Simulation summary

r2SCAN on r2SCAN+rVV10 geometries run on clean (111) surface of iridium, surface Ir atom (bonded to 9 Ir, and to F of the adsorbate; level with the adsorbate-free surface's top heavy atom; one of 3 alike) beside reacted SF6 (split into F3S (on Ir) and 3 × F (on Ir)), surface coverage 0.98 nm⁻² (remark: other products may be lower) finished: Bader atomic charge q(Ir) in the electronic ground state = 0.30 e, Bader atomic charge q(Ir) in the core-hole final state, hole charge counted = 0.12 e